Calculated properties

[r2SCAN meta-GGA] HgAl₄Sb₄S (space group R3m): mean atomic volume = 28.8 Å³ per atom
[r2SCAN meta-GGA] FrNa3I4 (space group Cmmm): mean atomic volume = 41.2 Å³ per atom
[PET-OMat-S (machine-learned potential)] MgPtAs (space group F4̄3m): mean atomic volume = 19.2 Å³ per atom
[HISS] Ca3La3AsP2S3 (space group Cm): mean atomic volume = 26.2 Å³ per atom
[SevenNet-0 (machine-learned potential)] AgNiSb₂ (space group P3̄m1): mean atomic volume = 21.2 Å³ per atom
[HSE06 hybrid DFT] Y₄Ti₄Ga₃Ge (space group I4mm) (remark: doubtful): mean atomic volume = 21.7 Å³ per atom
[HSE06 hybrid DFT] Hg₃Mg₃ZnSe₇ (space group R3): mean atomic volume = 27.1 Å³ per atom
[r2SCAN meta-GGA] HfRhPt (space group P6₃/mmc): mean atomic volume = 16.3 Å³ per atom